Calculated properties

compound, system, method, remark, initial-state Ga 2p binding-energy shift caused by the defect (one atom 2.3 Å from the defect's centre) [eV], initial-state Ga 2p binding-energy shift caused by the defect (one atom 2.5 Å from the defect's centre) [eV], "initial-state O 1s binding-energy shift caused by the defect (one atom 2.9 Å from the defect's centre, the lower in value of 2 sorts there) [eV]", "initial-state O 1s binding-energy shift caused by the defect (one atom 2.9 Å from the defect's centre, the higher in value of 2 sorts there) [eV]", initial-state In 3d binding-energy shift caused by the defect (one atom 3.0 Å from the defect's centre) [eV], initial-state O 1s binding-energy shift caused by the defect (one atom 3.0 Å from the defect's centre) [eV]
model 2 of an amorphous SiO2 film on amorphous InGaZnO4, "O vacancy with added Cl (charge +1; 6.4 Å into the amorphous InGaZnO4 from the interface; nearest its centre are Cl at 0.0 Å, Ga at 2.3 Å and Ga at 2.5 Å) in a stack", PBEsol on HSE06 geometries, atoms' shifts narrowly missed their lab check; one small model of the interface; includes a wider rearrangement of the stack, 0.39, 0.55, -1.05, 0.24, -0.10, 0.70